Calculated properties

Within DFT (r2SCAN), an O atom (bonded to 1 Ga and 2 Zn; 1.79 Å from the defect) at an O vacancy holding two H (charge +2; as one H on metal and a hydroxyl; the missing O was bonded to 2 Ga and 2 Zn; nearest metals Ga at 1.9 Å, Zn at 1.9 Å, Ga at 2.4 Å, Zn at 2.5 Å and Zn at 3.3 Å) in amorphous GaZnO_x (Ga/Zn = 2/1) (remark: not checked against measurements; a learned potential made the glass; without the cell's charged background, about 0.2 eV higher per unit of positive charge; with the core hole its sign may differ) is found to have an initial-state O 1s binding energy relative to the average for oxygen in the defect-free film of 0.14 eV and an initial-state chemical shift of the O 1s XPS binding energy from the same atom's defect-free value of 0.73 eV.

The reaction H2 → H* + H* (dissociative adsorption) on bare GaN(10-10) (0.99 nm² cell) was studied in HSE06-D3(BJ)//r2SCAN+rVV10 (remark: r2SCAN+rVV10 missed its lab check on barriers), where its barrier height referenced to the adsorbed state equals 0.11 eV, its ETS relative to separated reactants equals -0.08 eV, its activation energy of the reverse reaction equals 1.44 eV and its overall barrier height, largest energy difference between any state and a later, higher one equals 0.11 eV.

The band of the antisymmetric C-H stretch of CH3 bonded to Si (6 modes per cell) at the reacting site after the step SiMe3(NMe2) → SiMe3* + NMe2* on Mo(110) covered by half a monolayer of O in 3-fold hollow sites with (2×1) periodicity (1.1 nm² cell) was studied in r2SCAN+rVV10 (remark: the product may have lower forms), where its average interatomic distance in the bonds that stretch equals 1.094 angstrom and its Cartesian interatomic force constant along the bond equals 30.1 eV/Å².

Within DFT (r2SCAN), an O atom (bonded to 2 Ga and 1 Zn; 3.15 Å from the defect) at an O vacancy (charge +2; the missing O was bonded to 3 Ga; nearest metals Ga at 1.8 Å, Ga at 1.8 Å, Ga at 2.3 Å, Zn at 3.3 Å and Zn at 3.4 Å) in amorphous Ga-Zn oxide (Ga:Zn = 1:1) (remark: not checked against measurements; a learned potential made the glass; includes a lasting rearrangement of the glass; without the cell's charged background, about 0.2 eV higher per unit of positive charge; with the core hole its sign may differ) is found to have an initial-state O 1s binding energy relative to the average for oxygen in the defect-free film of 0.09 eV and an initial-state chemical shift of the O 1s XPS binding energy from the same atom's defect-free value of 0.31 eV.

Within hybrid DFT (HSE06), Ti on Si's site next to interstitial O in 4H-SiC (space group P63mc) (4H polytype, charge +1, spin 1/2, on the quasi-cubic site of Si, about Cs symmetry) is found to have a sum of C atomic spin populations of 0.74 electrons, a sum of O atomic spin populations of 0.07 electrons, a sum of Si atomic spin populations of 0.06 electrons and a sum of Ti atomic spin populations of 0.14 electrons.

Vacancy-mediated Mo diffusion in Al3Ru2 (space group I4/mmm, no. 139) (on Al's site, paired with a vacancy of Al, rich limits set by the pure elements or spontaneous vacancies, ignoring other compounds) was studied in PBEsol on r2SCAN geometries (remark: the same calculation in r2SCAN missed its lab check; diffusion in real samples may be far faster), where its activation energy for diffusion including vacancy formation in the ruthenium-rich limit equals 2.84 eV and its activation energy for diffusion including vacancy formation in the aluminum-rich limit equals 3.96 eV.

perovskite CaTiO3 with 1 Zn_Ti and 2 Nb_Ti substitutions in 8 formula units (lowest arrangement found, stress-free, space group P1, pseudocubic axes a ≤ b ≤ c) was studied in DFT (PBEsol) (remark: the same calculation in r2SCAN+rVV10 missed its lab check; the cell is polar, so this may be a frozen ferroelectric's response), where its frequency of the soft mode polarized along a equals 74 cm⁻¹, its frequency of the soft mode polarized along b equals 58 cm⁻¹, its soft-mode frequency (E ∥ c) equals 58 cm⁻¹, its fractional soft-mode contribution to ε_ion along a equals 0.17, its soft-mode fraction of the ionic dielectric tensor component ε_ion,bb equals 0.32 and its proportion of the ionic dielectric response along c arising from the soft phonon equals 0.29.

An O atom (bonded to 1 Ga and 2 Zn; 3.05 Å from the defect) at interstitial H (charge +1; as a hydroxyl; nearest metals Zn at 2.4 Å, Zn at 2.4 Å, Zn at 2.5 Å, Ga at 2.6 Å and Zn at 2.6 Å) in amorphous In-Ga-Zn-O (In:Ga:Zn = 1:3:6) was studied in DFT (r2SCAN) (remark: not checked against measurements; a learned potential made the glass; without the cell's charged background, about 0.2 eV higher per unit of positive charge; with the core hole its sign may differ), where its initial-state O 1s binding energy relative to the average for oxygen in the defect-free film equals -0.23 eV and its initial-state chemical shift of the O 1s XPS binding energy from the same atom's defect-free value equals 0.15 eV.

cyclo[C(O)CCHCH2CHCCH2CH2](ads) → CCHCH2CHCCH2CH2CO(ads) on Pt(111) was studied in harmonic transition-state theory on r2SCAN+rVV10//rev-vdW-DF2 (remark: the same calculation in rev-vdW-DF2 missed its lab check on barriers), where its log10(k1/s⁻¹), forward step, T = 200 °C equals 3.8, its log10(k1/s⁻¹), forward step, T = 300 °C equals 5.5, its log10(k1/s⁻¹), forward step, T = 400 °C equals 6.7 and its log10 of the reverse rate coefficient in s⁻¹ at 300 °C equals -2.4.

Within B3LYP-D4/C-PCM, the second transition state in the aqueous cleavage of the Si-O bond of SiH3-OH by acid hydrolysis with H3O⁺ (3 further explicit waters, etchant at 1 mol/L, associative path; at this point: Si-O breaks and H transfer) is found to have a Si–O distance to the leaving group of 2.478 angstrom and a magnitude of the imaginary frequency ν‡ of 469 cm⁻¹.

Within DFT-LDA, SnSSe(Se-Sn-S)/GaSe in AbbA BaC stacking, SnSSe on top and its atoms listed from the bottom (sites lettered from the bottom, anions in capitals, strained to a common lattice) (remark: not checked against measurements) is found to have an Ev vs. top-surface vacuum level of -6.220 eV and a conduction-band minimum (CBM) measured from the upper-surface vacuum level of -5.646 eV.

A Si atom (in Br3Si; bonded to 3 Br, and to O of the surface) of reacted SiBr4 (split into Br3Si (on Hf and O) and Br (on Hf)) on bare m-HfO2(-111) surface (coverage 0.76 per nm²) was studied in r2SCAN ΔSCF on r2SCAN+rVV10 geometries (remark: its lab check passed, but had no case like this; other products may be lower), where its Si 2p3/2 binding energy (referenced to the vacuum level of the adsorbate-free surface, calibrated to one measured line) equals 108.71 eV.

The etch step (*N)2(*NH)SiCl + HCl(g) + H2O(g) → (*N)2SiCl2···*NH2 + H2O(g) (HCl adding across the Si-N back bond (to *NH), with H2O as the proton's relay) on β-Si3N4(0001) surface with 6.0 Cl atoms and 6.0 NH groups per nm² (1.50 nm² cell) was studied in RPBE//r2SCAN+rVV10 (remark: not checked against measurements; the by-product is still bonded), where its energy change on forming the adsorbed products from the separated reactants equals 2.95 eV and its desorption energy of the gas-phase product equals -0.50 eV.

Within DFT (r2SCAN), Be/Hf co-doped zinc-blende GaN (25% Be and 25% Hf, as fractions of cation sites) (stress-free, one quasi-random Ga24Be12Hf12N48 cell) (remark: not checked against measurements) is found to have a total energy difference with respect to the wurtzite phase of 74.6 meV per formula unit.

defect complex of Cu_Ga and H near the interface of amorphous HfO2 on amorphous InGaZnO4 (3.1 Å into the amorphous InGaZnO4 from interface 1) was studied in hybrid DFT (HSE06) (remark: one site in one model; the glass itself may hold the carrier; not checked against measurements), where its (+1/0) charge transition level above the a-InGaZnO4 VBM equals 0.88 eV.

Re (space group P63/mmc, no. 194) was studied in RPBE on rescaled r2SCAN geometries (remark: not checked against measurements), where its area-normalised bulk conductance in the ballistic limit ([11-20] direction, 300 K) equals 1.10 ×10¹⁵ S/m².

Within HSE06 on r2SCAN geometries, a Zn atom (bonded to 4 O; 3.59 Å from the defect) at an O vacancy (charge 0; the missing O was bonded to 4 Zn; nearest metals Zn at 1.5 Å, Zn at 1.7 Å, Zn at 2.4 Å, Zn at 2.9 Å and Zn at 3.0 Å) in amorphous GaZnO_x (Ga/Zn = 1/5) (remark: such values missed their lab check; a learned potential made the glass; includes a lasting rearrangement of the glass) is found to have a ⁶⁷Zn C_Q of -13.8 MHz.

The Mg–Sn complex (Mg(C)–Sn(C)) in cubic diamond (C) (charge 0, atom: C with 3 C at 1.49 to 1.61 Å, 1 Mg at 1.85 Å and 1 Sn at 2.32 Å, 1.8 Å from the defect) was studied in HSE06 ΔSCF on r2SCAN geometries (remark: such values missed their lab check; one k-point can split like atoms by about 0.3 eV), where its C 1s core-level shift relative to the perfect crystal equals -1.80 eV.

Within DFT (r2SCAN), V_N + F near the Si2N2O/Si(001) interface (0.2 Å into the Si from interface 1) (remark: one site in one model; the defect moves or rebonds away from this site; not checked against measurements) is found to have a binding energy Eb referenced to an isolated F atom, positive for a bound state, with the defect charge unchanged at +1 of 4.72 eV and an E_bind (isolated F atom reference, EF = E_VBM(Si), > 0 if bound) of 4.86 eV.

Within RPBE, an isolated Co adatom on Co(0001) with 0.25 ML Cl (remark: the adatom is only metastable, as it can enter the surface; the adatom is metastable, as it's lower once it enters or rearranges the surface; the added element's arrangement is assumed) is found to have a nearest Cl neighbor distance at the minimum-energy binding site of 2.20 angstrom, an adatom height at the lowest-energy site, relative to the outermost atom of the clean surface of -0.04 angstrom, a QTAIM (Bader) charge at the minimum-energy site of 0.53 e and an adatom spin moment magnitude (Hirshfeld) at the preferred adsorption site of 1.88 Bohr magnetons.

Tc on Al's site in alpha-Al2O3 (space group R-3c) (charge +3, spin 1/2, about C1 symmetry, nucleus: Tc with 6 O at 1.76 to 1.97 Å, part of the defect and with the most spin) was studied in r2SCAN on HSE06 geometries (remark: transition-metal guests' couplings missed their lab check; the orbital term is left out, and may be large), where its ⁹⁹Tc Fermi-contact hyperfine constant equals -329 MHz and its ⁹⁹Tc dipolar hyperfine constant b (A∥ = a + 2b) equals -123 MHz.

gaseous MgCp(iPr) (name: (cyclopentadienyl)(isopropyl)magnesium) was studied in G0W0@ωB97X-D3(BJ)//ωB97X-D3(BJ) (remark: not checked against measurements), where its ionisation energy of occupied level 8, counted from the highest, degenerate levels grouped equals 13.8 eV, its ionisation energy of occupied level 9, counted from the highest, degenerate levels grouped equals 14.0 eV, its ionisation energy of occupied level 10, counted from the highest, degenerate levels grouped equals 14.7 eV, its ionisation energy of occupied level 11, counted from the highest, degenerate levels grouped equals 17.6 eV, its ionisation energy of occupied level 12, counted from the highest, degenerate levels grouped equals 18.0 eV and its ionisation energy of occupied level 13, counted from the highest, degenerate levels grouped equals 18.2 eV.

The reaction Cl* + H* → HCl(g) (recombinative desorption) at two top atoms that face each other across a trough (In-Cl and P-H) on otherwise bare InP(110) (1.47 nm² cell) was studied in RPBE//r2SCAN+rVV10 (remark: r2SCAN+rVV10 missed its lab check on barriers; the saddle may be that of another motion), where its activation energy equals 0.88 eV, its Ea,rev (from adsorbed products) equals 0.01 eV and its energetic span δE, max(Ej − Ei) with state j after state i, desorption included equals 0.88 eV.

a 6-layer MoS2 multilayer stacked AbA BcB CaC AbA CaC BcB from the bottom up (sites lettered from the bottom, anions in capitals) was studied in rev-vdW-DF2 with spin-orbit coupling (remark: not checked against measurements), where its layer 6 contribution to the VBM (layers counted from the bottom) equals 3 %, its conduction band edge at a fraction 0.56 of the path from Γ to K with respect to the vacuum level above the slab equals -4.569 eV, its CBM weight on layer 1 from the bottom equals 26 %, its CBM weight on layer 2 from the bottom equals 36 %, its CBM weight on layer 3 from the bottom equals 22 % and its CBM weight on layer 4 from the bottom equals 9 %.